Simulation summary

m-hafnium oxide, substitutional Ni impurity at the Hf site, -2 charge state, S = 1, near-C1 symmetry by PBEsol on HSE06 geometries → total net spin on hafnium atoms 0.03 electrons, total net spin on nickel atoms 1.59 electrons, total net spin on oxygen atoms 0.39 electrons